First-principles data

rhombohedral U3ScRb4S8 in R-3m was studied in r2SCAN+rVV10, where its U-projected spin moment magnitude from a calculation with spin-orbit coupling equals 2.31 μ_B. Within r2SCAN shifted to the HSE06 gap, cubic Na3OCl in Pm-3m is found to have a direct-transition absorption onset at α = 10 × 10⁴ cm⁻¹ of 4.90 eV, a direct absorption coefficient at 589 nm of 0.00 per μm and a photovoltaic efficiency limit of a 0.5 μm film from direct optical transitions of 0.9 %. monoclinic Pd2Ni2TiZr2As4 in Pm was studied in r2SCAN, where its resistivity–mean free path product along the worst axis equals 157 ×10⁻¹⁶ Ω m². Within r2SCAN, tetragonal Pt2Hf2Y in I4/mmm (remark: metallic, and in good metals electrons carry most of the heat) is found to have a B/G of 3.02, a longitudinal elastic wave velocity (vl) of 3.95 km/s, a vt of 1.89 km/s, a vm of 2.13 km/s, a Debye temperature θD of 225 K and a lower limit of lattice thermal conductivity of 0.54 W/m-K. trigonal VRuCaO6 in P-31c was studied in r2SCAN, where its maximum local spin magnetic moment μ_spin within a sphere equals 1.53 μ_B. orthorhombic AlMoZr in Amm2 was studied in r2SCAN, where its ΔHf equals -0.37 eV/atom. RuRh6Ga in P4/mmm was studied in r2SCAN, where its NN Rh–Rh separation equals 2.66 angstrom, its closest Ru–Rh contact distance equals 2.66 angstrom and its closest Rh–Ga contact distance equals 2.68 angstrom. tetragonal Pt4NbMg3 in P4/mmm was studied in r2SCAN, where its N(EF) including spin-orbit coupling equals 0.37 per eV per atom and its E_coh with spin-orbit coupling equals 4.83 eV/atom. tetragonal AuRbF4 in I4/mcm was studied in r2SCAN, where its ab-plane hole mass equals 6.8 m_e and its hole effective mass along the c axis equals 13 m_e. RbPdPS4 in I4/mcm was studied in r2SCAN+rVV10, where its electron occupation of the 4p subshell per rubidium atom equals 6.0, its DOS-weighted average of E − E_VBM over occupied Rb 4p states equals -10.17 eV, its electron occupation of the 4d subshell per palladium atom equals 8.9, its DOS-weighted average of E − E_VBM over occupied Pd 4d states equals -2.03 eV, its electron occupation of the 3p subshell per phosphorus atom equals 2.8 and its electron occupation of the 3p subshell per sulfur atom equals 4.6. tetragonal BiAg2BaAs in P4/nmm was studied in r2SCAN+rVV10, where its resistivity–mean free path product along the worst axis equals 250 ×10⁻¹⁶ Ω m². orthorhombic Cd2Li3Cl7 in Cmc21 was studied in r2SCAN, where its V/N equals 21.6 Å³/atom. Within r2SCAN, trigonal Bi2CeLi3 in P-3m1 is found to have a mean Li Bader volume of 4.1 Å3, a mean Ce Bader volume of 24.6 Å3 and a mean Bi Bader volume of 54.2 Å3. Within r2SCAN, tetragonal Zn2TlK2F7 in I4/mmm is found to have an electron occupation of the 3p subshell per potassium atom of 6.0, a DOS-weighted average of E − E_VBM over occupied K 3p states of -11.18 eV, an electron occupation of the 6s subshell per thallium atom of 1.9, a DOS-weighted average of E − E_VBM over occupied Tl 6s states of -1.84 eV, an electron occupation of the 6p subshell per thallium atom of 0.5 and a DOS-weighted average of E − E_VBM over occupied Tl 6p states of -3.51 eV. Within r2SCAN, tetragonal MnTa2Ti in P4/mmm is found to have a V/N of 15.8 Å³/atom. trigonal K3AcB2O6 in P-3m1 was studied in r2SCAN, where its E_hull equals 0.0 meV atom⁻¹, its cohesive energy (E_coh) equals 5.59 eV/atom, its D_calc equals 3.89 g cm⁻³ and its energy of formation including the spin-orbit interaction equals -2.633 eV/atom. orthorhombic SnIn2Ir3Y3 in Amm2 was studied in r2SCAN, where its V/N equals 21.2 Å³/atom. tetragonal AgHoSe2 in I41md was studied in r2SCAN shifted to the HSE06 gap (remark: 4f levels left out), where its theoretical absorption onset energy minus bandgap equals 1.19 eV, its direct-transition absorption onset at α = 10 × 10⁴ cm⁻¹ equals 3.16 eV, its direct absorption coefficient at 589 nm equals 0.00 per μm and its photovoltaic efficiency limit of a 0.5 μm film from direct optical transitions equals 4.6 %. orthorhombic Ru5Sc2B4 in Pbam was studied in r2SCAN, where its unscreened intraband plasma energy equals 2.18 eV, its minimum Drude plasma frequency over polarization directions equals 1.37 eV, its first (lowest) plasmon energy equals 23.12 eV, its opaque-surface solar absorptance α_sol equals 50 %, its VLT (10 nm film) equals 18 % and its spectral width of the indefinite-permittivity range equals 0.04 eV. Within r2SCAN, monoclinic SnNi3Sb5 in P2/m is found to have a resistivity–mean free path product along the worst axis of 29.1 ×10⁻¹⁶ Ω m². Within r2SCAN+rVV10, rhombohedral Ag4Rb3Br9 in R-3m is found to have a g(EF) of 0.24 per eV per atom. Within r2SCAN, monoclinic NpNaKO3 in P21/m is found to have an effective density of states in the valence band at 300 K of 6.9e+20 cm^-3, an energy offset ΔE to the next same-spin valence band of 0.03 eV and an energy spacing ΔE between the α- and β-spin valence-band tops of 2.20 eV. orthorhombic MnW2VB4 in Pmm2 was studied in r2SCAN, where its theoretical VBM–CBM gap equals 0.00 eV. orthorhombic Co3K2S4 in Fmmm was studied in r2SCAN, where its closest Co–S contact distance equals 2.19 angstrom and its closest K–S contact distance equals 3.30 angstrom.